KTl2PrI6 [R3] | r²SCAN+rVV10 shifted to the HSE06 gap | n∞ 2.05 | electronic contribution to the dielectric constant 4.18 | RI at 589 nm 2.15 | Δn (long-wavelength limit) 0.038 | optical anisotropy Δn (589 nm) 0.049 | reciprocal dispersive power 14
VNi2Pt5 [Pbam] | r2SCAN | ⟨q_Bader⟩(V) 1.41 e | ⟨q_Bader⟩(Ni) 0.35 e | ⟨q_Bader⟩(Pt) -0.42 e
VAl12 [Im-3] | r2SCAN | saturation magnetisation μ_0M_s 0.087 T | degree of spin polarisation at the Fermi energy -42 %
AgIn3Se5 [P1] | r²SCAN+rVV10 | density of states effective mass for electrons 0.12 m₀ | effective density of states at the conduction band edge at 300 K 1e+18 cm⁻³ | splitting between the lowest and second-lowest conduction bands 2.45 eV | mh* 0.70 m₀ | density-of-states mass md* for holes 1.2 m₀ | valence band effective density of states Nv at 300 K 3.2e+19 cm⁻³
HfTi5In7 [Imm2] | r2SCAN | Hf-projected spin moment magnitude from a calculation with spin-orbit coupling 0.20 μ_B | Ti-projected spin moment magnitude from a calculation with spin-orbit coupling 0.72 μ_B | spin contribution to the total magnetic moment with SOC 4.34 μB per formula unit
CaY2GeC [P4/mmm] | r2SCAN | imaginary part of the interband dielectric function at 0.5 eV 13 | imaginary part of the interband dielectric function at 0.75 eV 11 | imaginary part of the interband dielectric function at 1 eV 14 | imaginary part of the interband dielectric function at 1.25 eV 14 | imaginary part of the interband dielectric function at 1.5 eV 14 | imaginary part of the interband dielectric function at 2 eV 14
Cs2Sr(SeO3)2 [R-3m] | r2SCAN | C11 74.3 GPa | C12 32.6 GPa | C13 18.4 GPa | C33 43.7 GPa | C44 12.2 GPa | C14 -5.0 GPa
Ba4Cu3TiO9 [Pm-3n] | r2SCAN | E_form -2.30 eV atom⁻¹
Zr2SnN [P63/mmc] | r2SCAN | number of 2p electrons per nitrogen atom in filled states 4.0 | DOS-weighted average of E − EF over occupied N 2p states -5.49 eV
SrAg2V4O12 [P4/nbm] | r2SCAN | number of 4d electrons per silver atom in filled states 9.8 | band center ε_4d − E_VBM of occupied Ag states -1.39 eV | number of 3d electrons per vanadium atom in filled states 2.9 | band center ε_3d − E_VBM of occupied V states -4.15 eV | number of 2p electrons per oxygen atom in filled states 4.8 | band center ε_2p − E_VBM of occupied O states -3.29 eV
RbNaCoO3 [C2/c] | r²SCAN+U | magnetic moment 0.00 μ_B/atom
ordered NaW0.5Mo0.5O3 [P21/c] | r²SCAN+U | effective mass of electrons along the ab-plane normal 0.41 m₀ | electron m* (∥ b) 0.75 m₀ | effective electron mass in the a direction 0.77 m₀